Calculated properties

Formula & Space group & System & Method & Remark & Result \\
\hline
Pd$_{4}$Au$_{5}$ & C2/m & - & SCAN & - & density of states within about 0.2 eV of the Fermi level 0.518 states/eV per atom \\
W$_{3}$B$_{4}$ & Immm & - & PBEsol & - & density of states within about 0.2 eV of the Fermi level 0.375 states/eV per atom \\
KRhF6 & R-3 & +2% biaxial strain in the (10-10) plane, other dimensions held & PBEsol & - & density of states within about 0.2 eV of the Fermi level 0.848 states/eV per atom; spin polarisation near the Fermi level -99.98 %; largest spin moment on one atom 1.164 μB; energy relative to the unstrained cell 0.135 meV/atom; mean in-plane stress, positive in tension 0.601 GPa \\
V3Fe4 & I4/mmm & - & PBEsol & doubtful & density of states within about 0.2 eV of the Fermi level 0.603 states/eV per atom; spin polarisation near the Fermi level 4.23 %; largest spin moment on one atom 2.027 μB \\
TaCu & P2$_{1}$/m & in the TaRh lattice & AM05 & - & density of states within about 0.2 eV of the Fermi level 0.888 states/eV per atom; mean Fermi velocity 3.534 10⁵ m/s \\
CuPt2NiAl4 & Cmmm & - & LAK & - & density of states within about 0.2 eV of the Fermi level 0.284 states/eV per atom \\
CuAlOSe & P4/nmm & 2 GPa & rev-vdW-DF2 & - & density of states within about 0.2 eV of the Fermi level 0.247 states/eV per atom \\
V$_{6}$Ga$_{2}$C & I4/mmm & biaxial ε$_{∥}$ = +1.5%, (100) plane & WC & doubtful: the cells may differ in a second way, such as a distortion that only some of them made, so their differences needn't come from the stated change & density of states within about 0.2 eV of the Fermi level 0.722 states/eV per atom \\
AgCu$_{7}$ & Fm$\bar{3}$m & - & PBEsol & - & density of states within about 0.2 eV of the Fermi level 0.313 states/eV per atom; shear modulus (Hill average) 59.31 GPa; Young's modulus (Hill average) 158.0 GPa; elastic constant C11 198.1 GPa; elastic constant C12 135.9 GPa; elastic constant C44 91.20 GPa \\
ordered Ta$_{0.1}$Nb$_{0.9}$ & P4/mmm & biaxial ε$_{∥}$ = +1%, (001) plane & LDA & doubtful: the k-mesh, or the interpolation on it, may be too coarse & density of states within about 0.2 eV of the Fermi level 1.615 states/eV per atom \\
D022 NbAl$_{3}$ & - & applied [100]–[001] shear of +0.75% & HSE06 & - & density of states within about 0.2 eV of the Fermi level 0.118 states/eV per atom; energy relative to the unstrained cell 0.317 meV/atom; shear stress 0.863 GPa \\
WNi3 & P63/mmc & - & rSCAN & - & density of states within about 0.2 eV of the Fermi level 0.902 states/eV per atom \\
cubic Ti$_{3}$Sb & - & biaxial ε$_{∥}$ = -1.6%, (001) plane & revTPSS & - & density of states within about 0.2 eV of the Fermi level 1.633 states/eV per atom \\
Zr$_{3}$Ga$_{4}$ & Immm & biaxial ε$_{∥}$ = -0.5%, (001) plane & PBEsol & - & density of states within about 0.2 eV of the Fermi level 0.472 states/eV per atom; energy relative to the unstrained cell 0.828 meV/atom; mean in-plane stress, positive in tension -1.266 GPa \\
TeO$_{2}$Cl$_{2}$ & P4/mmm & - & PBEsol+D3(BJ) & - & density of states within about 0.2 eV of the Fermi level 0.169 states/eV per atom \\
NbPtS$_{3}$Se & P3m1 & - & HSE06 & - & density of states within about 0.2 eV of the Fermi level 0.320 states/eV per atom \\
Fe$_{5}$Co$_{2}$ & C2/m & - & TM & - & density of states within about 0.2 eV of the Fermi level 0.514 states/eV per atom; spin polarisation near the Fermi level -15.14 %; largest spin moment on one atom 2.573 μB \\
SrCdCu$_{2}$As$_{2}$ & P$\bar{3}$m1 & - & SCAN & - & density of states within about 0.2 eV of the Fermi level 0.120 states/eV per atom \\
Co2Ag3 & R-3m & - & r²SCAN & - & density of states within about 0.2 eV of the Fermi level 0.540 states/eV per atom; spin polarisation near the Fermi level -52.51 %; largest spin moment on one atom 2.058 μB \\
SnPd & Pnma & - & PBEsol & - & density of states within about 0.2 eV of the Fermi level 0.234 states/eV per atom \\
RuScCa₂O₆ & C2/m & - & PBEsol & - & density of states within about 0.2 eV of the Fermi level 0.175 states/eV per atom; spin polarisation near the Fermi level 40.62 %; largest spin moment on one atom 1.875 μB \\
CoPtAgCu & Pmm2 & on the lattice of CoNiAgCu & LDA & - & density of states within about 0.2 eV of the Fermi level 1.050 states/eV per atom; mean Fermi velocity 2.782 10⁵ m/s; spin polarisation near the Fermi level -57.83 %; largest spin moment on one atom 1.299 μB \\
RuPt & P4/mmm & - & PBEsol & - & density of states within about 0.2 eV of the Fermi level 1.333 states/eV per atom; mean Fermi velocity 4.859 10⁵ m/s \\
Zr$_{3}$NbCN$_{3}$ & Amm2 & - & HSE06 & - & density of states within about 0.2 eV of the Fermi level 0.259 states/eV per atom; shear modulus (Hill average) 169.4 GPa; Young's modulus (Hill average) 421.3 GPa; Poisson's ratio (Hill average) 0.243; longitudinal speed of sound in a polycrystal 8.202 km/s; transverse speed of sound in a polycrystal 4.776 km/s \\